optB88-vdW predicts that barium scandium palladium antimonide (Ba₂ScPd₄Sb₃) (P-4m2, #115) has a density of states within about 0.4 eV of the Fermi level of 0.568 states/eV per atom.